Calculated properties

Within LDA on r²SCAN+rVV10 geometries, a short-circuited Mo(110)/Hf0.5Zr0.5O2(001)/Mo(110) capacitor with a polar Pca2_1 film (8 cation planes thick, ordered alloy, bcc Mo strained to fit the film, abrupt single-domain model, polarization counted from cubic fluorite, polarized from bottom to top, with one O vacancy between cation planes 5 and 6 from the bottom, on a site that is threefold in the bulk, one per 79 Å², neutral cell) (remark: not checked against measurements; the defect is spread over several sites) is found to have an uncorrected E_form per vacancy with μ set by O2 at 0 K of 6.63 eV.

a short-circuited Ru(0001)/Hf0.5Zr0.5O2(111)/Ru(0001) capacitor with a polar Pca2_1 film (6 cation planes thick, ordered alloy, hcp Ru strained to fit the film, abrupt single-domain model, polarization counted from cubic fluorite, polarized from bottom to top, with one O vacancy just under cation plane 2 from the bottom (by its place in the cubic fluorite), on a site that is fourfold in the bulk, one per 45 Å², neutral cell) was studied in PBEsol on r²SCAN+rVV10 geometries (remark: not checked against measurements), where its uncorrected E_form per vacancy with μ set by O2 at 0 K equals 5.75 eV.

Within PBEsol with a finer k-mesh on r²SCAN+rVV10 geometries, a shorted capacitor of polar (Pca21) Hf0.5Zr0.5O2 (001) between Ti-ended TiN(111) electrodes (8 cation planes thick, ordered alloy, rock-salt TiN strained to fit the film, abrupt single-domain model, polarization counted from cubic fluorite, polarized from bottom to top, with one O vacancy between cation planes 4 and 5 from the bottom, on a site that is fourfold in the bulk, one per 79 Å², neutral cell) (remark: not checked against measurements; the film became distorted at an interface) is found to have an uncorrected E_form per vacancy with μ set by O2 at 0 K of 6.04 eV.

Within LDA on r²SCAN+rVV10 geometries, a short-circuited Pt(110)/Hf0.5Zr0.5O2(001)/Pt(110) capacitor with a polar Pca2_1 film (8 cation planes thick, ordered alloy, fcc Pt strained to fit the film, abrupt single-domain model, polarization counted from cubic fluorite, polarized from bottom to top, with one O vacancy in the outermost layer at the bottom interface, one per 79 Å², neutral cell) (remark: not checked against measurements; the electrode is strained by up to 5.7%; an electrode reconstructed) is found to have an uncorrected E_form per vacancy with μ set by O2 at 0 K of 2.95 eV.